Simulation summary

According to DFT-HSE06, an O vacancy holding one H (charge 0; as H on metal; the missing O was bonded to 3 Ga; nearest metals Ga at 1.7 Å, Ga at 1.9 Å, Ga at 2.2 Å, Ga at 3.0 Å and Zn at 3.4 Å) in a-InGaZnO4 cooled at a rate of 3 × 10¹² K/s (remark: not checked against measurements; a learned potential made the glass) has a relative energy referenced to the average of the two adjacent charge states (if positive, not stable at any Fermi level) of 1.47 eV.
According to DFT-HSE06, interstitial H (charge 0; as H on metal; nearest metals Zn at 1.7 Å, In at 2.2 Å, Zn at 2.3 Å, In at 2.6 Å and Zn at 2.9 Å) in amorphous ternary oxide containing indium and zinc in a mole ratio of 1 to 1 (remark: not checked against measurements; a learned potential made the glass; the structure isn't a minimum in HSE06) has a formation energy of this charge state above the mean of its two neighbours, positive if never stable, hydride only at -1 of 2.35 eV.